First-principles data

At the r²SCAN level, MgCuZn (space group P-4m2) shows a spectral reflectance R(λ) at 450 nm of 66 %, a spectral reflectance R(λ) at 550 nm of 69 %, a spectral reflectance R(λ) at 633 nm of 76 % and a spectral reflectance R(λ) at 650 nm of 77 %.